compound  case  theory  remark  result
m-HfO2  N–Y complex (N_O–Y_Hf), defect charge +3, S = 1/2, O position (3 × Hf, d_avg = 2.08 Å), ~C1 point symmetry  r²SCAN on HSE06 geometries  -  N↑ − N↓ summed over all Hf atoms 0.02 electrons; N↑ − N↓ summed over all N atoms 0.65 electrons; N↑ − N↓ summed over all O atoms 0.34 electrons; N↑ − N↓ summed over all Y atoms 0.00 electrons
aqueous [Ag(SO4)2]³⁻ ion  linear, singlet, ligand bound by 2 sulfuryl O; ligand, in any protonation state: sulfate  B3LYP-D4/C-PCM with no outer waters  -  highest ν_harm 1090 1/cm
Ru(0001), with a quarter layer of O in hcp hollows (2×2)  O atom (in C12H9Co2O6; bonded to C, and to Ru of the surface; O-C 1.28 Å, O-surface Ru 2.11 Å) of reacted dicobalt hexacarbonyl tert-butylacetylene (split into C12H9Co2O6 (on O and Ru) and H (on Ru)), coverage 0.57 per nm²  PBEsol ΔSCF on r²SCAN+rVV10 geometries  not checked against measurements; other products may be lower  ΔEB(O 1s) + Φ(adsorbate-free surface), relative to gaseous Co2(CO)6(HC≡CtBu), O bonded to C -3.52 eV
the aqueous oxidation of the Si-H bond of SiH2(OH)-H by HO2⁻  3 further explicit waters, etchant at 1 mol/L, multistep oxidation  PBE0-D3(BJ)/SMD//B3LYP-D4  this method missed its lab check  ΔGRC relative to isolated reactants (T = 25 °C) -12.5 kJ/mol; relative Gibbs energy of TS1 (Si-O formation, 25 °C, separated reactants taken as zero) 21.5 kJ/mol; ΔG(separated reactants → intermediate adduct) at 25 °C -5.3 kJ/mol; ΔG(25 °C) for separated reactants → TS2 (Si–H and O–O cleavage with H–O formation and H transfer) 39.8 kJ/mol; ΔG of the product complex vs. separated reactants (25 °C) -443.3 kJ/mol